Task: estimate the r²SCAN with HSE06 band edges result for a missing silver atom (V_Ag) in CdAg2O4 [I41/a].
Answer: trap level Et − Ev (0/-) 1.64 eV and trap depth Ec − Et (0/-) 0.51 eV

Q: What does HSE06 give for a magnesium dopant on a lanthanum site (Mg_La) in La5Li5Si4N12 [P-4b2] (Wyckoff position 2d (0, 0.5, 0.5)) (remark: further charges may be stable)?
A: The trap level Et − Ev (0/-) is 0.70 eV and the trap depth Ec − Et (0/-) is 2.84 eV.

Task: estimate the HSE06 result for N on Se's site in As2SeS2 [P21/c].
Answer: trap level Et − Ev (+/0) 0.34 eV, trap depth Ec − Et (+/0) 1.45 eV, trap level Et − Ev (0/-) 0.60 eV and trap depth Ec − Et (0/-) 1.19 eV

Task: estimate the r²SCAN with HSE06 band edges result for a carbon dopant on an oxygen site (C_O) in Al4SrO7 [C2/c] (Wyckoff site 8f, x = 0.19, y = 0.45, z = 0.1).
Answer: trap level Et − Ev (-/2-) 4.44 eV and trap depth Ec − Et (-/2-) 1.11 eV

Task: estimate the HSE06 result for Bi on Y's site in YBi(PO4)2 [I-4m2] (remark: further charges may be stable).
Answer: trap level Et − Ev (0/4-) 4.82 eV and trap depth Ec − Et (0/4-) 1.42 eV

Q: What does r²SCAN give for the tantalum-tin pair (Ta_Hf–Sn_Hf) in baddeleyite-type HfO2 (remark: some electrons of Sn_Hf–Ta_Hf(-2) may be the host's own; some electrons of Sn_Hf–Ta_Hf(-3) may be the host's own)?
A: The trap level Et − Ev (2-/3-) is 4.72 eV.

Q: What does r²SCAN with HSE06 band edges give for a titanium-on-lithium antisite defect (Ti_Li) in Ti7LiCs3O16 [P1] (remark: further charges may be stable)?
A: The trap level Et − Ev (3+/2+) is 3.64 eV and the trap depth Ec − Et (3+/2+) is 0.92 eV.

Q: What does r²SCAN with HSE06 band edges give for a lanthanum dopant on an yttrium site (La_Y) in Y2C3O9 [I213]?
A: The trap level Et − Ev (0/2-) is 6.45 eV, the trap depth Ec − Et (0/2-) is 1.28 eV, the trap level Et − Ev (2-/3-) is 6.95 eV and the trap depth Ec − Et (2-/3-) is 0.78 eV.

Task: estimate the r²SCAN result for the selenium-nitrogen pair (Se_Si–N_Si) in Si.
Answer: trap level Et − Ev (+/0) 0.71 eV

Q: What does r²SCAN+rVV10 with HSE06 band edges give for a missing phosphorus atom (V_P) in CuP2Se [Pbca] (crystallographic site 8c, frac. coords. [0.2, 0.52, 1.0]) (remark: further charges may be stable)?
A: The trap level Et − Ev (-/2-) is 1.19 eV and the trap depth Ec − Et (-/2-) is 0.27 eV.

Task: estimate the HSE06 result for the sulfur-oxygen pair (S_P–O_P) in GaP (remark: the host may rearrange around O_P–S_P(0)).
Answer: trap level Et − Ev (2+/0) 0.84 eV and trap depth Ec − Et (2+/0) 1.39 eV

Q: What does DD-RSH-CAM give for a tin dopant on an antimony site (Sn_Sb) in SbAsSe3 [Pnma]?
A: The trap level Et − Ev (+/-) is 0.26 eV and the trap depth Ec − Et (+/-) is 0.58 eV.

Task: estimate the r²SCAN with HSE06 band edges result for a missing oxygen atom (V_O) in BaGaBO3F2 [P63/m] (remark: further charges may be stable).
Answer: trap level Et − Ev (2+/0) 3.25 eV and trap depth Ec − Et (2+/0) 3.96 eV

Task: estimate the r²SCAN with HSE06 band edges result for a phosphorus dopant on a zirconium site (P_Zr) in ZrHfO4 [Cmmm].
Answer: trap level Et − Ev (+/-) 3.25 eV and trap depth Ec − Et (+/-) 2.04 eV

Task: estimate the r²SCAN with HSE06 band edges result for a carbon dopant on an arsenic site (C_As) in RuVAs [F-43m] (remark: further charges may be stable).
Answer: trap level Et − Ev (+/-) 0.42 eV and trap depth Ec − Et (+/-) 0.75 eV

Task: estimate the r²SCAN with HSE06 band edges result for a copper-on-germanium antisite defect (Cu_Ge) in CuGePS [R3m] (remark: further charges may be stable).
Answer: trap level Et − Ev (0/-) 0.05 eV, trap depth Ec − Et (0/-) 0.59 eV, trap level Et − Ev (-/2-) 0.23 eV, trap depth Ec − Et (-/2-) 0.41 eV, trap level Et − Ev (2-/3-) 0.59 eV and trap depth Ec − Et (2-/3-) 0.05 eV

Task: estimate the r²SCAN+rVV10 with HSE06 band edges result for an oxygen dopant on a selenium site (O_Se) in orthorhombic Sb2Se3 (crystallographic site 4c, frac. coords. [0.21, 0.25, 0.31]) (remark: further charges may be stable).
Answer: trap level Et − Ev (0/2-) 1.28 eV and trap depth Ec − Et (0/2-) 0.12 eV

Q: What does r²SCAN with HSE06 band edges give for a missing oxygen atom (V_O) in AlLu3O6 [Cmc21] (8b position, fractional coordinates 0.16, 0.02, 0.27) (remark: further charges may be stable)?
A: The trap level Et − Ev (2+/+) is 3.30 eV, the trap depth Ec − Et (2+/+) is 2.49 eV, the trap level Et − Ev (+/0) is 4.15 eV and the trap depth Ec − Et (+/0) is 1.64 eV.

Task: estimate the r²SCAN+rVV10 with HSE06 band edges result for an aluminum dopant on a magnesium site (Al_Mg) in Cd2HgMgS4 [I-42m].
Answer: trap level Et − Ev (+/0) 2.19 eV and trap depth Ec − Et (+/0) 0.03 eV

Task: estimate the DD-RSH-CAM result for an antimony dopant on a tin site (Sb_Sn) in Sn2Cd2AsP3 [C2].
Answer: trap level Et − Ev (+/0) 1.00 eV and trap depth Ec − Et (+/0) 0.00 eV

Q: What does r²SCAN with HSE06 band edges give for a missing tin atom (V_Sn) in SnSrTeO6 [P312]?
A: The trap level Et − Ev (3-/4-) is 4.53 eV and the trap depth Ec − Et (3-/4-) is 0.06 eV.

Task: estimate the r²SCAN with HSE06 band edges result for a missing strontium atom (V_Sr) in Mo2Sr5N7 [P-1] (Wyckoff position 2i (0.1, 0.21, 0.42)) (remark: further charges may be stable).
Answer: trap level Et − Ev (-/2-) 1.00 eV and trap depth Ec − Et (-/2-) 1.08 eV

Task: estimate the r²SCAN with HSE06 band edges result for an aluminum dopant on a silicon site (Al_Si) in HfRu2Si [Fm-3m] (remark: Its formation energy is below zero at every Fermi level, so either the crystal takes up this defect in bulk, or a competing phase that would limit it isn't listed).
Answer: trap level Et − Ev (0/-) 0.00 eV and trap depth Ec − Et (0/-) 0.84 eV

Task: estimate the DD-RSH-CAM result for Be on Al's site in Al2(CN2)3 [R-3c] (remark: further charges may be stable).
Answer: trap level Et − Ev (0/-) 1.65 eV and trap depth Ec − Et (0/-) 3.90 eV